AlGeSiO6 (P2, #3) (biaxial ε∥ = -1.6%, (001) plane) was studied in PBEsol, where its electronic density of states near the Fermi level (within about 0.2 eV) equals 0.761 states/eV per atom.

MoRuCN (P-6m2, #187) (under 4 GPa pressure) was studied in r2SCAN, where its electronic density of states near the Fermi level (within about 0.2 eV) equals 0.665 states/eV per atom.

AuLi3 (Fm-3m, #225) was studied in PW91, where its electronic density of states near the Fermi level (within about 0.2 eV) equals 0.331 states/eV per atom, its ⟨vF⟩ equals 7.255 10⁵ m/s, its arithmetic mean of the Voigt and Reuss shear moduli equals 10.13 GPa, its aggregate Young's modulus Y (VRH) equals 27.68 GPa, its elastic modulus C11 equals 36.65 GPa and its elastic modulus C12 equals 33.45 GPa.

Within PBEsol, ZrVSiGe (Pmm2) (+1.2% biaxial strain in the (001) plane) is found to have an electronic density of states near the Fermi level (within about 0.2 eV) of 0.847 states/eV per atom, a strain energy of 3.125 meV/atom and an average in-plane normal stress (+ tensile, − compressive) of 2.700 GPa.

TaHfIn2Si2 (P-3m1, #164) (keeping the In2HfZrSi2 lattice) was studied in LDA, where its electronic density of states near the Fermi level (within about 0.2 eV) equals 0.636 states/eV per atom.

Within PW91, RuSb4 (P21/c) is found to have an electronic density of states near the Fermi level (within about 0.2 eV) of 0.431 states/eV per atom.

A 2D form of CoFeO4 (under an in-plane biaxial strain of +2%) was studied in RPBE, where its electronic density of states near the Fermi level (within about 0.2 eV) equals 0.645 states/eV per atom, its degree of spin polarisation around EF equals -48.38 % and its largest local magnetic moment (spin contribution) equals 1.892 Bohr magnetons.

Within PBE, CdBi2O4 (I4/mmm, #139) (under 4 GPa pressure) is found to have an electronic density of states near the Fermi level (within about 0.2 eV) of 0.067 states/eV per atom.

Within GFN1-xTB (tight binding), ordered Ge0.25Si0.75C (Pmm2, #25) (under 1 GPa pressure) is found to have an electronic density of states near the Fermi level (within about 0.2 eV) of 0.223 states/eV per atom.

Within PBEsol, Pb2NbTiO6 (P4mm) is found to have an electronic density of states near the Fermi level (within about 0.2 eV) of 0.269 states/eV per atom.

VNbC2 (P4/mmm, #123) was studied in AM05, where its electronic density of states near the Fermi level (within about 0.2 eV) equals 0.501 states/eV per atom and its ⟨vF⟩ equals 5.212 10⁵ m/s.

CsCl-type nickel monosilicide was studied in PBEsol, where its electronic density of states near the Fermi level (within about 0.2 eV) equals 0.286 states/eV per atom and its ⟨vF⟩ equals 6.875 10⁵ m/s.

Within PBEsol, Al2Cu3Ag3 (R-3m, #166) (biaxial ε∥ = -1.2%, (0001) plane) (remark: doubtful: the k-mesh, or the interpolation on it, may be too coarse) is found to have an electronic density of states near the Fermi level (within about 0.2 eV) of 0.275 states/eV per atom.

Within vdW-DF-cx, HgNSe3 (C2/m, #12) is found to have an electronic density of states near the Fermi level (within about 0.2 eV) of 0.351 states/eV per atom.

rock-salt YSe (Fm-3m) was studied in r2SCAN, where its electronic density of states near the Fermi level (within about 0.2 eV) equals 0.484 states/eV per atom and its ⟨vF⟩ equals 8.762 10⁵ m/s.

WVSi4 (Cmmm, #65) (ε_[100] = -1%, uniaxial) was studied in LDA, where its electronic density of states near the Fermi level (within about 0.2 eV) equals 0.322 states/eV per atom.

TiNbO4 (P4/mmm, #123) (ε_[001] = +1.6%, uniaxial) was studied in LDA, where its electronic density of states near the Fermi level (within about 0.2 eV) equals 0.717 states/eV per atom, its degree of spin polarisation around EF equals 68.88 % and its largest local magnetic moment (spin contribution) equals 0.440 Bohr magnetons.

Within rSCAN, CuAsS2 (P-4m2, #115) is found to have an electronic density of states near the Fermi level (within about 0.2 eV) of 0.238 states/eV per atom and a ⟨vF⟩ of 6.884 10⁵ m/s.

B2 AuCd (Pm-3m) (+1% biaxial strain in the (110) plane) was studied in revPBE, where its electronic density of states near the Fermi level (within about 0.2 eV) equals 0.249 states/eV per atom and its ⟨vF⟩ equals 15.10 10⁵ m/s.

Within MS2, Ba3P (P6_3/mcm, #193) is found to have an electronic density of states near the Fermi level (within about 0.2 eV) of 1.041 states/eV per atom.

C15 ZrMo2 (Fd-3m) (+0.8% uniaxial strain along [110]) was studied in LDA, where its electronic density of states near the Fermi level (within about 0.2 eV) equals 0.563 states/eV per atom.

Within r2SCAN, Ni3Pt3CoMn (P-4m2, #115) (-2.25% biaxial strain parallel to (001), zero out-of-plane strain) is found to have an electronic density of states near the Fermi level (within about 0.2 eV) of 1.148 states/eV per atom, a degree of spin polarisation around EF of 16.88 % and a largest local magnetic moment (spin contribution) of 3.475 Bohr magnetons.

Within PBEsol, Bi3Au (P4/mmm, #123) (under 3 GPa pressure) is found to have an electronic density of states near the Fermi level (within about 0.2 eV) of 0.454 states/eV per atom and a ⟨vF⟩ of 11.13 10⁵ m/s.

Within LDA, NiRuGe2 (P2_1/m, #11) (biaxial ε∥ = -1.2%, (001) plane) is found to have an electronic density of states near the Fermi level (within about 0.2 eV) of 0.397 states/eV per atom, a strain energy of 3.209 meV/atom and an average in-plane normal stress (+ tensile, − compressive) of -3.213 GPa.